Computed values

r2SCAN run on Al11La(310) in I41/amd finished: surface energy γ = 0.95 J/m^2
r2SCAN run on thallium pentaphosphide (TlP5) in Pmc21, (010) face finished: surface energy γ = 0.09 J/m^2
r2SCAN run on Hf2InPd2(310) in P4/mbm finished: surface energy γ = 1.68 J/m^2
r2SCAN run on B36HfSc17(10-11) in R-3m finished: surface energy γ = 2.93 J/m^2
r2SCAN run on BaMo3Se3(12-30) in P63/m (remark: perhaps lowered by a distortion) finished: surface energy γ = 0.46 J/m^2
r2SCAN run on CdCuZr(010) in Cmcm finished: surface energy γ = 1.16 J/m^2
r2SCAN+U+rVV10 run on molybdenum(III) oxide (Mo2O3) in R-3c, (10-17) face finished: surface energy γ = 2.13 J/m^2
r2SCAN run on MoN2Ti(10-12) in P-6m2 finished: surface energy γ = 2.61 J/m^2
r2SCAN run on Cu6Ge(10-11) in R-3 finished: surface energy γ = 1.51 J/m^2
r2SCAN run on Ba4O16OsSn11(011) in P1 finished: surface energy γ = 0.40 J/m^2
r2SCAN run on AlIr7(110) in Fm-3m finished: surface energy γ = 2.78 J/m^2
r2SCAN+rVV10 run on La2Te(10-17) in R-3m finished: surface energy γ = 0.77 J/m^2
r2SCAN+rVV10 run on Co2PtTe6(0001) in P-31m, spin-paired calculation finished: surface energy γ = 0.34 J/m^2
r2SCAN run on Ga15Mo8SbO48 in Fmm2, (010) surface finished: surface energy γ = 0.77 J/m^2
r2SCAN run on AlF40Mg8Sb7(210) in P1 finished: surface energy γ = 0.35 J/m^2
r2SCAN run on Hg4STe3(103) in I-42m finished: surface energy γ = 0.21 J/m^2
r2SCAN run on BaLi2Se4Si(110) in I-42m finished: surface energy γ = 0.44 J/m^2
r2SCAN+rVV10 run on InMg2N4Sb(110) in Pc (remark: may be polar) finished: surface energy γ = 1.64 J/m^2
r2SCAN+rVV10 run on AlSe3Y(101) in Pm finished: surface energy γ = 0.52 J/m^2
r2SCAN run on Ag17Pt9Sb(11-20) in R3m finished: surface energy γ = 1.23 J/m^2
PBEsol run on ZrTiN2 in R-3m, (10-14) surface finished: surface energy γ = 1.53 J/m^2
r2SCAN run on Hf4HgN3(10-10) in P63/mmc finished: surface energy γ = 1.94 J/m^2
r2SCAN run on PtRh36Sn23(0001) in R3 finished: surface energy γ = 1.23 J/m^2
r2SCAN run on Ca2PPt8(10-10) in P-6m2 finished: surface energy γ = 1.28 J/m^2